First-principles data

tetragonal Sr2Pt3AuGe4 (P-4m2), In_Au, 1 out of 4 by WC => density of states within about 0.4 eV of the Fermi level 0.439 states/eV per atom
Mg2Ir2Si (P4/mbm), (100) surface, 9.1 Å film by r2SCAN meta-GGA => mean distance to the nearest neighbour 2.446 Å, distance between the film's outermost nuclei 8.222 Å, shortest distance between two atoms 2.220 Å
HfV3In2C2 (P3m1), (11-20) surface, 7.6 Å film by HSE06 hybrid DFT => calculated band gap 0.00 eV
RhCo3Pt, (11-20) slab, approximately 8 Å thick by DFT (PBEsol) => lattice constant a 4.526 Å, lattice constant b 10.50 Å, mean distance to the nearest neighbour 2.401 Å, height between the outermost atoms 6.751 Å
tetragonal Mg2Sc2Cu (I4/mmm), (110) surface, t_film = 9.2 Å by DFT (PBEsol) => density of states within about 0.2 eV of the Fermi level 0.842 states/eV per atom
monoclinic Cu2HgSiSSe3 (Cm), (010) surface, t_film = 12.0 Å by HSE06 hybrid DFT => electron affinity 4.58 eV
tetragonal ordered Hf4.5Ti0.5In (P4/mmm) by r2SCAN meta-GGA => density of states within about 0.4 eV of the Fermi level 0.987 states/eV per atom
CaCuBi (P63mc), (10-10) surface, 4.0 Å film by HSE06 hybrid DFT => calculated band gap 0.70 eV
hexagonal HfN (P63/mmc), (10-10) surface, t_film = 5.4 Å by DFT (PBEsol) => surface energy 2.28 J/m²
orthorhombic MgPd2 (Pnma), (100) surface, t_film = 10.9 Å by TM (remark: doubtful: it includes the strain energy of another functional's geometry) => surface energy 1.82 J/m²
monoclinic Bi2InS4Cl (C2/m), (010) surface, t_film = 3.9 Å by r²SCAN+rVV10 => electron affinity 4.06 eV
rhombohedral HfBiTe (R-3m), 2D slab, thickness of 2 layers by optB88-vdW => work function 4.86 eV